Computed values

crystal  space group  system  functional  remark  result
vacant O site near the interface of SiO₂ on 4H-SiC (0001) and (000-1)  -  depth 3.4 Å in a-SiO₂ from interface 1, on Si-face 4H-SiC (0001), site with 2 Si bonds  HSE  one site in one model; a metastable level; this method missed its lab check; includes rebonding  configuration coordinate displacement ΔQ for the +1/0 transition 10.9 amu^½ Å
a regular Ga-O bond near the interface of amorphous Al2O3 on amorphous In3GaZn2O8  -  0.4 Å into the amorphous Al2O3 from interface 1, total charge 0, reaction: Ga-O + H2O → Ga-OH + H-O  HSE06 + transition-state theory with a kT/h prefactor  one path at one site in one model; not checked against measurements  log10(k_forward [s⁻¹]), ZPE included, at 125 °C 3.2; log10(k_forward [s⁻¹]), ZPE included, at 400 °C 7.4
amorphous In-Ga-Zn-O (In:Ga:Zn = 1:3:6)  -  O atom (bonded to 1 Ga and 3 Zn; 3.99 Å from the defect) at an O vacancy holding two H (charge +2; as one H on metal and a hydroxyl; the missing O was bonded to 1 In, 1 Ga and 2 Zn; nearest metals Ga at 1.9 Å, Zn at 2.0 Å, Zn at 2.2 Å, In at 3.1 Å and Ga at 3.5 Å)  r²SCAN  not checked against measurements; a learned potential made the glass; without the cell's charged background, about 0.2 eV higher per unit of positive charge; with the core hole its sign may differ  initial-state contribution to the O 1s binding energy shift from the average over O atoms in the defect-free film 0.25 eV; initial-state ΔBE(O 1s) vs. the same atom without the defect 0.06 eV
hydrogen-terminated Ge(001)-2×1 surface  -  reaction SiH2Cl2(g) + H* → SiHCl2* + H2(g) (exchange with a surface group; the two bonds swap partners) at a surface Ge atom, periodic surface cell, 2.56 nm²  transition-state theory on ωB97M-V//r2SCAN+rVV10  not checked against measurements; a lower path may exist  log rate (base 10, s⁻¹ per free site) with the gas at 1 Torr as the initial state, at 300 °C -17.4; log rate (base 10, s⁻¹ per free site) with the gas at 1 Torr as the initial state, at 400 °C -14.5; log rate (base 10, s⁻¹ per free site) with the gas at 1 Torr as the initial state, at 500 °C -12.3; log10 k_ads→TS (k in s⁻¹) at 300 °C -9.2; log10 k_ads→TS (k in s⁻¹) at 400 °C -6.0; log10 k_ads→TS (k in s⁻¹) at 500 °C -3.6
a-InGaZnO₄ (low density, 5.24 g/cc)  -  O atom (bonded to 3 In and 1 Zn; 3.84 Å from the defect) at interstitial H (charge -1; as H on metal; nearest metals In at 1.8 Å, In at 2.9 Å, Zn at 3.3 Å, In at 3.4 Å and Zn at 3.5 Å)  HSE06 on r2SCAN geometries  such values missed their lab check; a learned potential made the glass; usually not the lowest form at this charge  nuclear quadrupole coupling constant C_Q of ¹⁷O -2.96 MHz
the gas-phase ligand exchange Hf(CH3O)4 + AlH3 → HfH(CH3O)3 + AlH2(CH3O)  -  -  ωB97X-D3(BJ)  -  ΔS of reaction at 1 bar and 298 K 25.9 J/(mol K); change in zero-point energy on reaction 5.8 kJ mol⁻¹
elementary step *H₂O + *O → 2 *OH on the Si-terminated (111) surface of CoSi₂  -  -  rev-vdW-DF2  this method missed its lab check; no saddle, as the path falls straight to the products; the top lies below the separated reactants or products  maximum energy along the proposed reaction path, relative to the separately adsorbed reactants -0.20 eV
isolated neutral H–Li diatomic system  -  most stable electronic state found  scalar-relativistic r2SCAN  -  energy of the HOMO with the atoms 0.25 Å apart -5.08 eV; energy of the HOMO with the atoms 0.3 Å apart -4.80 eV; energy of the HOMO with the atoms 0.35 Å apart -4.53 eV; energy of the HOMO with the atoms 0.4 Å apart -4.33 eV; energy of the HOMO with the atoms 0.45 Å apart -4.10 eV; energy of the HOMO with the atoms 0.5 Å apart -3.77 eV
gas-phase dissociative electron attachment e⁻ + AlMe2(CF3) → AlMe(CF3) + CH3⁻  -  -  B2GP-PLYP-D3(BJ)//ωB97X-D3(BJ)  not checked against measurements  thermochemical reaction threshold ΔE(0 K) 3.54 eV
CH₃N(CH₃)CH₂CHNCH₃ adsorbate on the Ni/Si-terminated NiSi(111) facet  -  -  detailed balance with unit sticking on optB88-vdW//rev-vdW-DF2  the same calculation in rev-vdW-DF2 missed its lab check on binding energies  log₁₀ of the desorption rate coefficient in s⁻¹ at 200 °C -8.8; log₁₀ of the desorption rate coefficient in s⁻¹ at 300 °C -3.7; log₁₀ of the desorption rate coefficient in s⁻¹ at 400 °C -0.2
solid In(iPr-guan)3  -  molecular solid, space group: P1̄, formula units per primitive cell: 2  r2SCAN-D4//rev-vdW-DF2  the same calculation in rev-vdW-DF2 missed its lab check on differences between like compounds; melting and decomposition are ignored; this method overstates metal-organics' vapor pressures, on average over tenfold  log₁₀(P_sat/Pa) at 25 °C -4.4; log₁₀(P_sat/Pa) at 150 °C 2.3; log₁₀(P_sat/Pa) at 200 °C 3.9; log₁₀(P_sat/Pa) at 250 °C 5.3; sublimation temperature T_sub at a vapour pressure of 1 mmHg 419 K
the gas-phase dissociation HfCpF → HfCp + F  -  -  CCSD(T)//ωB97X-D3(BJ)  not checked against measurements; spin-contaminated  bond dissociation energy at 0 K 6.79 eV
an isolated pair of neutral S and Re atoms  -  lowest electronic state found, spin-unrestricted  scalar-relativistic Hartree-Fock  unlike r2SCAN's  net number of unpaired electrons at 1.6 Å 5; net number of unpaired electrons at 1.8 Å 5
amorphous In-Ga-Zn-O (In:Ga:Zn = 3:1:1)  -  O atom (bonded to 2 In and 2 Ga at 1.99 to 2.38 Å), melt-quench model no. 2, without defects  r²SCAN  such values missed their lab check; a learned potential made the glass  nuclear quadrupole coupling constant C_Q of ¹⁷O 2.92 MHz; η (EFG) 0.77
4H-silicon carbide  P6₃mc, no. 186  bismuth-for-silicon substitution, 4H, hexagonal Si site, charge state +1  GGA-PBEsol  from a small supercell, whose images affect the defect strongly  Bi self-force constant along the softest principal axis 25.9 eV/Å²; middle eigenvalue of the on-site force-constant matrix of Bi 26.6 eV/Å²; maximum principal value of the onsite force-constant tensor Φii of the bismuth atom 26.6 eV/Å²
aqueous cleavage of the Si-C bond of SiF-CH2 at a corner of the cage Si4(CH2)6, whose other corners bear H (a cluster model of SiC) by water  -  associative reaction in pure water with 3 more waters included explicitly  ωB97M-V/SMD//B3LYP-D4  this method missed its lab check  Eel(product complex) − Eel(separated reactants) -101.8 kJ mol⁻¹
gaseous TaEt2  -  -  r2SCAN-D4//PBE0-D3(BJ)  -  energy of the quartet relative to the doublet 4.6 kJ/mol
monoclinic HfO2  P21/c  In on Hf's site, charge +1, spin 1, about C1 symmetry, nucleus: Hf with 7 O at 2.04 to 2.20 Å, 2.14 Å from the atom with the most spin  DD-PBE0 on HSE06 geometries  a lower, rearranged state exists; the isotropic part lacks core polarization  ¹⁷⁷Hf isotropic hyperfine parameter a_iso -9.20 MHz; ¹⁷⁷Hf dipolar HFC A_dip (A∥ = A_iso + 2A_dip) -0.35 MHz
W(001)/orthorhombic Hf₀.₅Zr₀.₅O₂/W(001) stack with 6.0 extra O atoms per nm²  -  Hf atom (bonded to 7 O at 2.09 to 2.27 Å; 2.3 Å from the defect's centre; 2.8 Å into the orthorhombic Hf0.5Zr0.5O2 from the electrode's outer plane that the polarization points away from) at an O vacancy (3.9 Å into the orthorhombic Hf0.5Zr0.5O2 from the electrode's outer plane that the polarization points away from) in a stack  PBEsol ΔSCF on r2SCAN geometries  atoms' shifts narrowly missed their lab check; one small model of the interface; the stack has a lower, rebuilt form; includes a wider rearrangement of the stack; a final state screened by an electron from the metal, up to 1 eV under the poorly screened one; the oxide's binding energies are probably too high  Hf 4f binding energy relative to gas-phase HfF₄ (solid referenced to the Fermi level, gas to the vacuum level) -8.62 eV
substrate-free ZrO₂ film 8 cation layers thick, cut parallel to the (1̄01) plane of the monoclinic P21/c crystal  -  double-sided H₂O adsorption, 5 per side per 35 Å² cell  r2SCAN+rVV10  not checked against measurements  average net Bader charge of surface H₂O not coordinated to any cation -0.01 e; mean H₂O–cation bond distance for surface H₂O with 1 cation neighbour 2.32 Å; average net charge from Bader analysis of surface H₂O coordinated to 1 metal center 0.01 e
gas-phase dissociative ionization e⁻ + SnMeEt → SnMe + C2H5⁺ + 2 e⁻  -  -  r2SCAN-D4//ωB97X-D3(BJ)  not checked against measurements  thermochemical reaction threshold ΔE(0 K) 10.22 eV
Gd/Ta co-substituted HfO₂ (monoclinic, P21/c) with cation fractions of 3.12% and 3.12%, respectively  -  zero external stress, random alloy modelled by one Hf₃₀GdTaO₆₄ SQS  r2SCAN+rVV10  -  mean static k value at fixed strain 17.6; lowest principal clamped static permittivity ε^S 14.4; intermediate principal low-frequency dielectric constant at constant strain, ionic plus electronic 18.4; largest principal static relative permittivity ε^S 20.1
amorphous In-Ga-Zn-O (In:Ga:Zn = 1:1:4)  -  Zn atom (bonded to 4 O at 1.92 to 2.03 Å), melt-quench model no. 2, without defects  LAK on r2SCAN geometries  such values missed their lab check; a learned potential made the glass  ⁶⁷Zn NMR quadrupolar coupling parameter C_Q -20.7 MHz
the aqueous cleavage of the Si-N bond of Si(NH2)3-N(SiH3)2 (a cluster model of silicon nitride) by H2F3⁻  -  3 further explicit waters, etchant at 1 mol/L, associative path  ωB97M-V/SMD//B3LYP-D4  this method missed its lab check  electronic complexation energy (reactant complex minus separated reactants) -67.4 kJ mol⁻¹; electronic energy of the Si–F bond-forming first transition state with respect to the separated reactants -57.9 kJ mol⁻¹; electronic energy change from the separated reactants to the first intermediate (adduct) -108.8 kJ mol⁻¹; electronic energy of the second saddle point (H transfer) relative to the separated-reactant asymptote -85.2 kJ mol⁻¹; electronic energy of the second intermediate (adduct) relative to the isolated reactants -88.0 kJ mol⁻¹; electronic energy of the third transition state (Si–N bond breaking) with respect to the separated reactants -63.8 kJ mol⁻¹
one added water molecule (whole or as two hydroxyls) in amorphous In-Ga-Zn oxide (In:Ga:Zn = 2:1:3)  -  at a site beside a void where it rests at charge 0 as two hydroxyls, with O bonded to Zn at 1.97 Å, Zn at 2.08 Å, In at 2.26 Å, and O bonded to Ga at 1.84 Å, Zn at 2.04 Å  HSE  a learned potential made the glass; not checked against measurements, and a related check on crystals missed; one site in one model  energy change on splitting the molecule into two hydroxyl groups -0.25 eV
glassy Si₄O₅N₂  -  one CH4 molecule  PBE0-D3(BJ) on r2SCAN+rVV10 geometries  not checked against measurements; a learned potential made the glass  median Ea for permeation (highest transition state on the easiest route through the glass vs. the free gas, n = 5 cells) 2.73 eV; median Ea for diffusion (highest transition state on the easiest route through the glass vs. the most stable site, n = 5 cells) 2.65 eV
SiH3 adsorbed on Si-terminated NbSi2(10-12)  -  -  r2SCAN+rVV10//rev-vdW-DF2  the same calculation in rev-vdW-DF2 missed its lab check  formation energy referenced to gas-phase SiH₄ and H₂ -0.98 eV
Al₃Sc (scandium trialuminide)  Pm3̄m, no. 221  copper-for-scandium substitution  RPBE on r2SCAN geometries  not checked against measurements  Cu impurity formation energy, referenced to bulk Cu and bulk Sc 2.33 eV
beta-gallium oxide  -  nitrogen-for-oxygen substitution next to a gallium vacancy, charge -1, spin 1/2, on the Ga site with 4 O at a mean 1.84 Å and the O site with 3 Ga at a mean 1.87 Å, about C1 symmetry, nucleus: O with 3 Ga at 1.89 to 1.94 Å, 2.62 Å from the atom with the most spin  r2SCAN on HSE06 geometries  this charge is never the stable one  CQ(¹⁷O) 2.97 MHz; Voronoi atomic spin population ρ 0.027 electrons
fragmentation of a free WF molecule into W⁺ + F⁻ by inelastic electron scattering  -  -  CCSD(T)//ωB97X-D3(BJ)  not checked against measurements; includes a large, rough spin-orbit shift  thermochemical reaction threshold ΔE(0 K) 9.63 eV
SiO2 on Si0.75Ge0.25(110) strained to Si  -  Si dangling bond (backed by three Si, a centre of the Pb family) near the interface, 0.9 Å into the Si0.75Ge0.25 from interface 1, total charge +1, reaction: Si-H + H on an anion → bare Si + H2  HISS  one path at one site in one model; the same calculation in HSE06 missed its lab check  initial state energy (EIS) with respect to the isolated neutral DB, gaseous H₂ and a hole at the Si₀.₇₅Ge₀.₂₅ valence band edge -0.43 eV; transition-state energy relative to an isolated neutral dangling bond, gas-phase H₂ and a hole at the valence-band maximum of Si₀.₇₅Ge₀.₂₅ 0.50 eV; EFS relative to isolated DB⁰ + H₂(g) + h⁺ at the Si₀.₇₅Ge₀.₂₅ VBM 0.06 eV
additional Mo atom in porous low-k organosilicate (SiCOH) containing two CH3 groups for every three Si  -  total cell charge 0, mean over cells of the lowest-energy site  r2SCAN+rVV10 on r2SCAN geometries  not checked against measurements; the glass is a bond-switching model  heat of solution relative to bulk Mo 4.78 eV; solution energy referenced to the isolated Mo atom -1.21 eV